Q: What does rev-vdW-DF2//r²SCAN+rVV10 give for the reaction N-Si(NCO)3* + NH3 → N-Si(NCO)2(NH2)* + HNCO (co-reactant's ligand exchange; following N-H* + Si(NCO)4 → N-Si(NCO)3* + HNCO; the grafted Si is bonded to one NH of the surface) on β-Si3N4(0001) with 6.0 NH2 and 6.0 NH per nm² (1.50 nm² cell) (remark: r2SCAN+rVV10 missed its lab check on barriers; a higher saddle may lie on the way; other bonds change too)?
A: The overall kinetic barrier (largest E<sub>later</sub> − E<sub>earlier</sub> over all pairs of states, counting desorption) is 0.66 eV.

Task: estimate the rev-vdW-DF2//r²SCAN+rVV10 result for the etch step (*O)3Si(OH) + HF(g) + NH3(g) → (*O)2SiF(OH) + *OH + NH3(g) (HF breaking the Si-O back bond, with NH3 as the proton's relay) on SiO<sub>2</sub> (amorphous) with 2.1 × 10¹⁴ OSiMe3/cm² and 2.1 × 10¹⁴ OH/cm² (at the Si that starts bonded to O at 1.60, O at 1.61, O at 1.62 and O at 1.65 Å, whose 1.61 Å bond breaks, 1.45 nm² cell) (remark: r2SCAN+rVV10 missed its lab check on barriers; a better way to the gas may need less; a lower path may exist; a proton is already shared or passed in the adsorbed state; one patch of a glass that a learned potential made; one site of one small amorphous model).
Answer: overall barrier height (greatest energy of any state above any preceding one, desorption steps included) 2.24 eV

Q: What does r²SCAN+rVV10 on rescaled rev-vdW-DF2 geometries give for outward O diffusion at Ti<sub>5</sub>Si<sub>3</sub>(0001) (Si/Ti termination) (the most weakly bound atom of an adsorbed layer of 10.4 O atoms/nm² (5 per cell), with the others left on the surface, from its most stable site 2.15 to 4.3 Å deep to that up to 2.15 Å deep) (remark: not checked against measurements; the slab may have a lower magnetic state)?
A: The overall energy barrier without zero-point correction is 2.88 eV.

Q: What does rev-vdW-DF2//r²SCAN+rVV10 give for the reaction OH* + aniline → NHPh* + H2O (surface group's replacement) on amorphous InGaZnO<sub>4</sub> surface with 6.9 OH groups per square nanometer (1.16 nm² cell) (remark: not checked against measurements; a higher saddle may lie on the way; one patch of a glass that a learned potential made; other bonds change too; the barrier may be largely the molecule's release from another site; the path ends above the lowest product, and the step's own rise may be far lower)?
A: The overall kinetic barrier (largest E<sub>later</sub> − E<sub>earlier</sub> over all pairs of states, counting desorption) is 1.37 eV.

Task: estimate the r²SCAN+rVV10 result for the ligand transfer F* + HCl → Cl* + HF, which hands Cl to a top Y atom (originally bonded to 8 F) on YF3(010) (1.66 nm² cell) (remark: this method missed its lab check on barriers; a lower path may exist; a more strongly bound state lies off this path).
Answer: overall barrier height with desorption, max(E<sub>j</sub> − E<sub>i</sub>) for state j after state i 0.64 eV

Task: estimate the rev-vdW-DF2//r²SCAN+rVV10 result for the ligand transfer F* + Htfac → tfac* + HF (tfac = trifluoroacetylacetonate), which hands tfac to a top Hf atom (originally bonded to 5 F and 3 O) on F-terminated m-HfO<sub>2</sub>(-111) (18.3 F nm⁻²) (1.31 nm² cell) (remark: r2SCAN+rVV10 missed its lab check on barriers; includes a rearrangement after desorption; the barrier may be largely the molecule's release from another site; the starting site has a lower form; the surface is metastable, as it has a lower form).
Answer: overall barrier height with desorption, max(E<sub>j</sub> − E<sub>i</sub>) for state j after state i 1.61 eV

Q: What does r²SCAN+rVV10 give for the reaction O-H* + Sn(hmds)2 → O-Sn(hmds)* + SiMe3(NHSiMe3) (first ligand exchange; hmds = bis(trimethylsilyl)amido) on hydroxylated rutile SnO2(110), with 4.7 terminal OH and 4.7 bridging OH per nm² (1.29 nm² cell) (remark: this method missed its lab check on barriers; other bonds change too; sensitive to the slab's thickness; the path ends above the lowest product, and the step's own rise may be far lower)?
A: The overall kinetic barrier for reaction and desorption (largest cumulative climb between any state and a later one) is 0.86 eV.

Task: estimate the BEEF-vdW on rescaled rev-vdW-DF2 geometries result for B migration toward the Si-terminated (10-12) face of NbSi<sub>2</sub> from below (1.0 B atoms/nm², from its most stable site 2.15 to 4.3 Å deep to that up to 2.15 Å deep) (remark: not checked against measurements; the saddle leads to a state with a displaced host atom).
Answer: overall energy barrier without zero-point correction 1.36 eV

Q: What does rev-vdW-DF2 give for outward diffusion of H at the Si-terminated MnP-type RhSi(011) surface (axes b < a < c, the most weakly bound atom of an adsorbed layer of 10.1 H atoms/nm² (8 per cell), with the others left on the surface, from its most stable site up to 2.15 Å deep to that on the surface) (remark: not checked against measurements)?
A: The overall energy barrier without zero-point correction is 0.14 eV, the ZPE correction to E<sub>a</sub> is 0.02 eV and the attempt frequency ν<sub>0</sub> (T = 300 °C) is 8.5e+12 s⁻¹.

Q: What does BEEF-vdW on rescaled rev-vdW-DF2 geometries give for N migration toward the Si-terminated (021) face of ZrSi<sub>2</sub> from below (axes c < a < b, the most weakly bound atom of an adsorbed layer of 4.9 N atoms/nm² (3 per cell), with the others left on the surface, from its most stable site 2.58 to 5.16 Å deep to that up to 2.58 Å deep) (remark: not checked against measurements; a lower route may have been missed)?
A: The overall energy barrier without zero-point correction is 0.50 eV.

Q: What does BEEF-vdW on rescaled rev-vdW-DF2 geometries give for inward Cl diffusion at Rh(110) (1.6 Cl atoms/nm², from its most stable site on the surface to that 2.15 to 4.3 Å deep) (remark: not checked against measurements; a lower route may have been missed)?
A: The overall energy barrier without zero-point correction is 7.55 eV.

Q: What does rev-vdW-DF2//r²SCAN+rVV10 give for the ligand transfer F* + BCl3 → Cl* + BFCl2, which hands Cl to a top Al atom (originally bonded to 2 O and 2 F) on fluorinated α-Al<sub>2</sub>O<sub>3</sub>(0001) with 10.2 F/nm² (1.37 nm² cell) (remark: r2SCAN+rVV10 missed its lab check on barriers; a lower path may exist; a more strongly bound state lies off this path; the starting site has a lower form)?
A: The overall barrier height with desorption, max(E<sub>j</sub> − E<sub>i</sub>) for state j after state i is 0.19 eV.